Simulation summary

C-type Y₂O₃, vacancy-mediated Ti diffusion on the Y sublattice, path: the lowest for long-range travel, charge -2
functional: PBEsol
remark: a rival form or path lies close; not checked against measurements
migration volume (positive if pressure raises the barrier): 5.0 Å^3
rate of change of the diffusion barrier with equibiaxial tensile strain in the (001) plane, lowest value over orientations: -231 meV/%
biaxial strain sensitivity of the activation energy for migration, (001) plane, tension positive, signed maximum over orientations: 115 meV/%
minimum strain derivative of the migration barrier over orientations, uniaxial stress along [110] (tensile strain positive): -152 meV/%
largest (most positive) strain coefficient of the migration energy among orientations, under uniaxial tension along [110]: 56 meV/%

alpha-Ge, interstitial B diffusion, path: the lowest for long-range travel, charge +1
functional: r²SCAN
remark: a rival form or path lies close; this method missed its lab check
migration volume (positive if pressure raises the barrier): -1.7 Å^3
∂Em/∂ε_biax in the (001) plane, tensile strain positive: 10 meV/%
minimum strain derivative of the migration barrier over orientations, uniaxial stress along [110] (tensile strain positive): -8 meV/%
largest (most positive) strain coefficient of the migration energy among orientations, under uniaxial tension along [110]: 18 meV/%